Calculated properties

| compound | system | functional | remark | zinc-67 quadrupolar coupling C_Q [MHz] | EFG asymmetry parameter η |
|---|---|---|---|---|---|
| amorphous InGaZnO4 | Zn atom (with a share of the trapped electrons; neighbours O at 1.97, 2.01 and 2.14 Å; nearest metal Ga at 2.49 Å; 1.62 Å from the defect) at an O vacancy holding one H (charge -1; as H on metal; the missing O was bonded to 2 Ga and 1 Zn; nearest metals Ga at 1.6 Å, Zn at 1.6 Å, Ga at 1.9 Å, Zn at 3.6 Å and Ga at 3.8 Å) | LAK on r²SCAN geometries | such values missed their lab check; a learned potential made the glass; metals trap two of the electrons, and in HSE06 such forms are almost never as stable as charge +1; includes a lasting rearrangement of the glass | 25.8 | 0.64 |